Calculated properties

Q: What does LAK on r2SCAN geometries give for an O atom (bonded to 3 In, 1 Ga and 1 Zn; to 2 In, 1 Ga and 1 Zn without the defect; 3.11 Å from the defect) at an O vacancy holding two H (charge 0; as two H on metals; the missing O was bonded to 1 In, 1 Ga and 2 Zn; nearest metals Ga at 1.9 Å, Zn at 2.1 Å, Zn at 3.1 Å, In at 3.3 Å and In at 3.4 Å) in melt-quenched amorphous InGaZnO<sub>4</sub> (quench rate 270 K/ps) (remark: such values missed their lab check; a learned potential made the glass; includes a lasting rearrangement of the glass; the sign means little, as η is near 1)?
A: The NQCC C_Q for ¹⁷O is 1.26 MHz.

Q: What does LAK on r2SCAN geometries give for an O atom (neighbours In at 2.15 Å (which has 5 O), In at 2.17 Å (4 O), In at 2.24 Å (5 O), In at 2.43 Å (7 O); 2.84 Å from the defect) at an O vacancy holding two H (charge 0; as two H on metals; the missing O was bonded to 3 In; nearest metals In at 2.0 Å, In at 2.2 Å, In at 2.5 Å, Zn at 2.6 Å and In at 3.6 Å) in amorphous In-Ga-Zn oxide (In:Ga:Zn = 3:1:1) (remark: such values missed their lab check; a learned potential made the glass; the sign means little, as η is near 1)?
A: The NQCC C_Q for ¹⁷O is 2.92 MHz and the quadrupolar asymmetry parameter η<sub>Q</sub> is 0.90.

Q: What does HSE06 on r2SCAN geometries give for an O atom (bonded to 1 In and 3 Zn; 3.91 Å from the defect) at interstitial H (charge -1; as H on metal; nearest metals Ga at 1.6 Å, Zn at 2.1 Å, Ga at 2.6 Å, Zn at 2.7 Å and Ga at 3.1 Å) in amorphous In-Ga-Zn oxide (In:Ga:Zn = 1:1:2) (remark: such values missed their lab check; a learned potential made the glass; usually not the lowest form at this charge)?
A: The NQCC C_Q for ¹⁷O is 2.41 MHz.

Task: estimate the r²SCAN result for an O atom (bonded to 3 In and 1 Zn; 2.96 Å from the defect) at an O vacancy holding two H (charge 0; as two H on metals; the missing O was bonded to 2 In, 1 Ga and 1 Zn; nearest metals Ga at 2.0 Å, In at 2.4 Å, Zn at 2.4 Å, In at 2.5 Å and In at 3.2 Å) in amorphous In-Ga-Zn oxide (In:Ga:Zn = 4:1:1) (remark: such values missed their lab check; a learned potential made the glass).
Answer: NQCC C_Q for ¹⁷O 1.74 MHz and quadrupolar asymmetry parameter η<sub>Q</sub> 0.11

Q: What does HSE06 on r2SCAN geometries give for an O atom (bonded to 1 In and 2 Ga at 1.83 to 2.16 Å) in a-In-Ga-O (cation ratio In:Ga = 1:5) (defect-free, quenched sample 1) (remark: such values missed their lab check; a learned potential made the glass)?
A: The NQCC C_Q for ¹⁷O is 4.84 MHz.

Q: What does HSE06 on r2SCAN geometries give for an O atom (bonded to 2 In and 2 Zn; 3.03 Å from the defect) at an O vacancy holding two H (charge +2; as one H on metal and a hydroxyl; the missing O was bonded to 2 In and 2 Zn; nearest metals Zn at 1.9 Å, In at 2.2 Å, In at 2.2 Å, Zn at 2.6 Å and Zn at 3.5 Å) in amorphous In-Ga-Zn oxide (In:Ga:Zn = 2:1:1) (remark: such values missed their lab check; a learned potential made the glass)?
A: The NQCC C_Q for ¹⁷O is 1.28 MHz.

Q: What does r²SCAN give for an O atom (bonded to 3 In; 3.43 Å from the defect) at an O vacancy (charge 0; the missing O was bonded to 4 In; nearest metals In at 2.0 Å, In at 2.0 Å, In at 2.5 Å, In at 3.0 Å and Zn at 3.4 Å) in a-In–Ga–Zn–O with cation ratio In:Ga:Zn = 10:1:1 (remark: such values missed their lab check; a learned potential made the glass; it may ionize in a larger cell)?
A: The NQCC C_Q for ¹⁷O is 6.27 MHz and the quadrupolar asymmetry parameter η<sub>Q</sub> is 0.53.

Task: estimate the r²SCAN result for an O atom (bonded to 1 Ga and 3 Zn; 3.35 Å from the defect) at an O vacancy (charge +2; the missing O was bonded to 1 Ga and 3 Zn; nearest metals Zn at 1.9 Å, Zn at 2.4 Å, Ga at 2.8 Å, Zn at 3.0 Å and Zn at 3.1 Å) in amorphous In-Ga-Zn oxide (In:Ga:Zn = 1:3:6) (remark: such values missed their lab check; a learned potential made the glass).
Answer: NQCC C_Q for ¹⁷O 3.93 MHz and quadrupolar asymmetry parameter η<sub>Q</sub> 0.84

Q: What does HSE06 on r2SCAN geometries give for an O atom (bonded to 3 Ga; 3.61 Å from the defect) at interstitial H (charge -1; as a hydroxyl; nearest metals Ga at 2.4 Å, Ga at 2.5 Å, Ga at 2.5 Å, Ga at 2.6 Å and Ga at 2.9 Å) in Ga<sub>2</sub>O<sub>3</sub> with an amorphous structure (remark: such values missed their lab check; a learned potential made the glass; metals trap two of the electrons, and in HSE06 such forms are almost never as stable as charge +1)?
A: The NQCC C_Q for ¹⁷O is 5.38 MHz.